Crystal	System	Functional	Remark	Integrated spin magnetization in the atom's Voronoi volume [electrons]
monoclinic HfO2	Ta_Hf–Al_Hf, charge +1, spin 1/2, about C1 symmetry, nucleus: Hf with 7 O at 2.03 to 2.28 Å, 2.28 Å from the atom with the most spin	r2SCAN on HSE06 geometries	a lower, rearranged state exists	-0.012